DFT results

Within r2SCAN+rVV10, a ZnBeGe2N4(1 0 0) slab (Pc, no. 7) (remark: from the mean of two faces 0.6 eV apart) is found to have a semi-local DFT ionization potential (IP) of 6.29 eV and a semilocal EA of 3.27 eV.